First-principles data

## InCl [Cmcm, orthorhombic]
r²SCAN results
lattice constant a: 4.294 Å
lattice constant b: 12.37 Å
lattice constant c: 4.445 Å
density: 4.228 g/cm³
mean distance to the nearest neighbour: 2.816 Å
shortest distance between two atoms: 2.816 Å
measured: density = 4.18 g/cm³ (red form)